crystal	symmetry	system	method	shear modulus μ [GPa]	E [GPa]
Cs2NaTlF6	Fm-3m	-	r2SCAN+rVV10	23	60
TmNi3Be2	P6/mmm	-	PBE	81	205
W2Mo2O11Cl2	C2	-	r2SCAN+rVV10	31.8	76.3
BaSrV2O6	P4/mmm	-	r²SCAN	108	273
Zr5Tl3	I4/mcm	without spin polarization	r²SCAN	46	122
BaLa2Hg6	P6/mmm	-	r²SCAN	17	45
HfCo3Be2	P6/mmm	-	PBE	83.6	217
Sr2ZnSi	R3m	-	r²SCAN	18	46